Calculated properties

Crystal & Space group & Theory & Remark & Highest Γ-point phonon frequency [cm-1] \\
\hline
Zn$_3$(AsO$_4$)$_2$ & P2$_1$/c, No. 14 & r²SCAN & without LO-TO splitting & 904 \\
Cs2NiO2 & I4/mmm & r2SCAN+U+rVV10 & without LO-TO splitting & 837 \\
KSn2Br5 & I4/mcm & r2SCAN+rVV10 & without LO-TO splitting & 178 \\
PdSn$_4$S$_3$ & Pm, No. 6 & r2SCAN+rVV10 & has imaginary modes; without LO-TO splitting & 263 \\
SrLaScO4 & Cmc21 & r²SCAN & has imaginary modes; without LO-TO splitting & 739 \\
ReTe$_2$ & P$\bar{1}$, No. 2 & r2SCAN+rVV10 & without LO-TO splitting & 249 \\
ZnGaCrO$_4$ & Imma, No. 74 & r2SCAN+U & without LO-TO splitting & 695 \\
Eu$_2$PdSi$_3$ & P6/mmm, No. 191 & r²SCAN & without LO-TO splitting & 430 \\
MgZnO$_2$ & I$\bar{4}$2d, No. 122 & r²SCAN & without LO-TO splitting & 553 \\
RbIn$_3$S$_5$ & P2/m, No. 10 & r2SCAN+rVV10 & without LO-TO splitting & 352 \\
Cs$_2$BiWO$_4$(PO$_4$) & Ibca, No. 73 & r²SCAN & without LO-TO splitting & 1106 \\
Na$_2$CN$_2$ & C2/m, No. 12 & r²SCAN & without LO-TO splitting & 2052 \\
BaSrZrS$_4$ & I4mm, No. 107 & r2SCAN+rVV10 & has imaginary modes; without LO-TO splitting & 383 \\
SrGdCuSe$_3$ & Pnma, No. 62 & r2SCAN+rVV10 & without LO-TO splitting & 205 \\
Cu$_2$NiGeO$_4$ & P2/m, No. 10 & r2SCAN+U & without LO-TO splitting & 738 \\
BiTiTaO$_6$ & P$\bar{3}$1c, No. 163 & r²SCAN & has imaginary modes; without LO-TO splitting & 745 \\